First-principles data

Pd-Au-In compound Pd$_4$AuIn (space group C2/m) by PET-OMAD-S (machine-learned potential) → lowest optical-branch frequency at the BZ center (negative for an imaginary mode) 97.35 cm^-1
Y2Pt4PbGa (space group P-3m1) by PET-OMat-S (machine-learned potential) → lowest optical-branch frequency at the BZ center (negative for an imaginary mode) 53.80 cm^-1
Mg2Sc6O (space group Fm-3m) by BEEF-vdW → lowest optical-branch frequency at the BZ center (negative for an imaginary mode) 59.66 cm^-1
Al4Se3S2 (space group C2/m) by PET-OMat-S (machine-learned potential) → lowest optical-branch frequency at the BZ center (negative for an imaginary mode) 88.12 cm^-1
tetragonal LuCrRh6 (space group P4/mmm) by hybrid DFT (HSE06) → lowest optical-branch frequency at the BZ center (negative for an imaginary mode) 82.48 cm^-1
Ti-Co-Rh compound Ti$_3$Co$_4$Rh (space group R$\bar{3}$m) by PET-OMat-S (machine-learned potential) → lowest optical-branch frequency at the BZ center (negative for an imaginary mode) 114.2 cm^-1
Ni-Co-Sn compound NiCoSn$_8$ (space group C222) by PET-OMat-S (machine-learned potential) → lowest optical-branch frequency at the BZ center (negative for an imaginary mode) 41.84 cm^-1
ScAgS2 (space group P3m1) by MACE-MPA-0 (machine-learned potential) → lowest optical-branch frequency at the BZ center (negative for an imaginary mode) 49.78 cm^-1
Zn$_2$Cr$_4$CN (space group P$\bar{3}$m1) by DFT-PBEsol → lowest optical-branch frequency at the BZ center (negative for an imaginary mode) 89.06 cm^-1
HfInAlMgO$_6$ (space group R3) by DFT-PBEsol → lowest optical-branch frequency at the BZ center (negative for an imaginary mode) 162.4 cm^-1, orientationally averaged electronic relative permittivity ε$_r$,∞ 4.031, directionally averaged long-wavelength refractive index 2.008, optical anisotropy Δn (n$_e$ − n$_o$) -0.029
Ti-Mo-Ni compound Ti$_2$MoNi (space group P4/mmm) by MACE-MPA-0 (machine-learned potential) → lowest optical-branch frequency at the BZ center (negative for an imaginary mode) 120.7 cm^-1
lanthanum platinum arsenide LaPtAs (space group I4$_1$md) by BEEF-vdW → lowest optical-branch frequency at the BZ center (negative for an imaginary mode) 28.69 cm^-1
calcium niobium boride CaNbB$_4$ (space group P6/mmm) by DFT-PBEsol → lowest optical-branch frequency at the BZ center (negative for an imaginary mode) 209.8 cm^-1
V-Mn-Ir-Au compound VMnIrAu (space group Pmmm) by r2SCAN+rVV10 (remark: doubtful) → lowest optical-branch frequency at the BZ center (negative for an imaginary mode) 97.00 cm^-1
cubic BaTiO3 (space group Pm-3m), +3% shear strain between [001] and [110] by DFT-PBEsol → lowest optical-branch frequency at the BZ center (negative for an imaginary mode) -185.6 cm^-1, orientationally averaged electronic relative permittivity ε$_r$,∞ 6.779, directionally averaged long-wavelength refractive index 2.604; vs observed: unstrained BaTiO3 (P4mm): electronic permittivity = 5.76 (square of refractive index); unstrained BaTiO3 (cubic, Pm-3m): refractive index = 2.42 (mean index)
Fe3Al2Ge (space group P-3m1) by PET-OMat-S (machine-learned potential) → lowest optical-branch frequency at the BZ center (negative for an imaginary mode) 169.6 cm^-1
iron gallium germanide Fe$_4$Ga$_3$Ge (space group P4/mmm) by DFT-PBEsol → lowest optical-branch frequency at the BZ center (negative for an imaginary mode) 85.45 cm^-1
rubidium aluminum fluoride Rb$_3$AlF$_6$ (space group I4/mmm) by PET-MAD-S 1.6 (machine-learned potential) → lowest optical-branch frequency at the BZ center (negative for an imaginary mode) -125.3 cm^-1
Ag-Cd-In compound Ag$_6$CdIn (space group P4/mmm) by WC → lowest optical-branch frequency at the BZ center (negative for an imaginary mode) 78.05 cm^-1
La2Rh2PdSi3 (space group Amm2) by PET-MAD-S 1.6 (machine-learned potential) → lowest optical-branch frequency at the BZ center (negative for an imaginary mode) 81.51 cm^-1
BaAgCl6 (space group C2/m) by PET-MAD-S 1.6 (machine-learned potential) → lowest optical-branch frequency at the BZ center (negative for an imaginary mode) 42.34 cm^-1
iron palladium fluoride FePdF$_6$ (space group R$\bar{3}$) by SevenNet-l3i5 (machine-learned potential) → lowest optical-branch frequency at the BZ center (negative for an imaginary mode) 91.07 cm^-1
SnPb$_2$SeTe$_2$ (space group Immm) by PET-OMat-S (machine-learned potential) → lowest optical-branch frequency at the BZ center (negative for an imaginary mode) -74.43 cm^-1
Fe-Pt-Pd-Ni compound Fe$_4$PtPdNi$_2$ (space group Cmmm) by DFT-PBEsol → lowest optical-branch frequency at the BZ center (negative for an imaginary mode) 122.8 cm^-1
Y-Pd-Zn compound YPd$_2$Zn (space group R$\bar{3}$m) by PET-OMAD-S (machine-learned potential) → lowest optical-branch frequency at the BZ center (negative for an imaginary mode) 80.57 cm^-1
hafnium tin selenide HfSnSe$_4$ (space group P$\bar{3}$m1), (0001) biaxial strain, ε = +2% by r2SCAN+D3(BJ) → lowest optical-branch frequency at the BZ center (negative for an imaginary mode) 20.76 cm^-1
zinc gallium aluminum oxide Zn$_2$GaAl$_3$O$_8$ (space group Cm) by MACE-MPA-0 (machine-learned potential) → lowest optical-branch frequency at the BZ center (negative for an imaginary mode) 106.1 cm^-1
Ti-Co-Ag-Al compound TiCoAgAl (space group I$\bar{4}$m2) by HSE12s (remark: doubtful: it relaxed to a cell whose proportions differ from the given one's by over 8%) → lowest optical-branch frequency at the BZ center (negative for an imaginary mode) 124.9 cm^-1
MnSnCl6 (space group P312) by DFT (r2SCAN) (remark: not the ground state) → lowest optical-branch frequency at the BZ center (negative for an imaginary mode) 82.31 cm^-1
W-Ti compound WTi$_8$ (space group I4/mmm) by DFT-PBEsol → lowest optical-branch frequency at the BZ center (negative for an imaginary mode) -93.88 cm^-1
Fe-Pt-Co compound Fe$_5$Pt$_6$Co (space group Cmmm) by PET-OMat-S (machine-learned potential) → lowest optical-branch frequency at the BZ center (negative for an imaginary mode) 70.91 cm^-1
C$_{14}$H$_{10}$ (space group P2$_1$), at p = 3 GPa by r2SCAN+D3(BJ) → lowest optical-branch frequency at the BZ center (negative for an imaginary mode) 39.91 cm^-1